bare TiN(100), Mo(CO)6 adsorbed on a full inhibitor layer of 3-hexyne (bound by hexyne → C6H9* + ½ H2; 2.8 per nm²), 1.78 nm² cell by r2SCAN+rVV10 (remark: not checked against measurements; its electronic state is in doubt) -> molecular adsorption energy (negative if bound) -0.54 eV
bare Cu(111), reaction [C6H6N]* + SiH2(NEt2)2 → NEt2* + [C6H6N]SiH2(NEt2) (SiH2(NEt2)2 = bis(diethylamino)silane) at a full inhibitor layer of aniline (bound by aniline → C6H6N* + ½ H2; 5.4 per nm²), 1.48 nm² cell by optB88-vdW//r2SCAN+rVV10 (remark: not checked against measurements; a higher saddle may lie on the way; a surface atom is drawn up, over an unknown barrier; an unconfirmed saddle; the top may be a constrained point on the way into the layer) -> ΔE‡ relative to the separated reactants 1.66 eV, energy barrier with respect to the adsorbed state 2.42 eV
bare tungsten(110), tricarbonyl(cycloheptatriene)molybdenum adsorbed on a full inhibitor layer of aniline (bound by aniline → C6H6N* + ½ H2; 2.7 per nm²), less one molecule per cell,, 1.48 nm² surface unit cell by r2SCAN+rVV10 (remark: not checked against measurements) -> molecular adsorption energy (negative if bound) -1.41 eV
HfO2(-111) (monoclinic, chlorinated, terminal Cl 2.3/nm², bridging Cl 6.9/nm²), aniline adsorbed, 1.31 nm² surface unit cell by transition-state theory on HSE06-D3(BJ)//r2SCAN+rVV10 (remark: not checked against measurements; includes the strain of a crowded layer) -> activation energy for molecular desorption from the Arrhenius equation at 250 °C 0.64 eV, log10 of the rate coefficient for molecular desorption in s⁻¹ at 150 °C 9.5, log10 of the rate coefficient for molecular desorption in s⁻¹ at 250 °C 11.0, log10 of the rate coefficient for molecular desorption in s⁻¹ at 350 °C 12.0, log10 of the rate coefficient for molecular desorption in s⁻¹ at 450 °C 12.6
bare ruthenium(0001), bis(ethylcyclopentadienyl)ruthenium adsorbed on a full inhibitor layer of butyltrihydroxysilane (bound by Si(nBu)(OH)3 → SiC4H11O3* + ½ H2; 5.1 per nm²), surface cell area 1.57 nm², p = 10 Pa by transition-state theory on rev-vdW-DF2//r2SCAN+rVV10 (remark: not checked against measurements; with estimated vibrations) -> log10 of the equilibrium fractional coverage by the intact molecule at 250 °C, ignoring reactions -9.4
amorphous SiO2 with 4.1 OH per nm², reaction O-H* + Ru(tmm)(CO)3 → O-Ru(CO)3(tmm·H)* (Ru(tmm)(CO)3 = tricarbonyl(trimethylenemethane)ruthenium) at a full inhibitor layer of (dimethylamino)dimethyl(octyl)silane (bound by SiMe2(nOct)(NMe2) + H* → SiC10H23* + C2H7N; 2.8 per nm²), 1.45 nm² cell, gas at 10 Pa by transition-state theory on r2SCAN+rVV10 (remark: not checked against measurements; from a constrained structure, not a true saddle; one patch of a glass that a learned potential made; the final products' energy is unknown; the slab has a lower form; with estimated vibrations) -> log₁₀ of the net reaction rate per surface site (s⁻¹) at 150 °C, side reactions ignored -41.5, log₁₀ of the net reaction rate per surface site (s⁻¹) at 250 °C, side reactions ignored -33.9, log₁₀ of the net reaction rate per surface site (s⁻¹) at 350 °C, side reactions ignored -28.7
amorphous Al2O3 with 7.2 F per nm², reaction RuCp2 → Ru(C5H5)* + C5H5* (RuCp2 = bis(cyclopentadienyl)ruthenium), 1.11 nm² cell by HSE06-D3(BJ)//r2SCAN+rVV10 (remark: not checked against measurements; a structure isn't fully relaxed; one patch of a glass that a learned potential made; the slab has a lower form) -> energy of the adsorbed products relative to the separated reactants 1.78 eV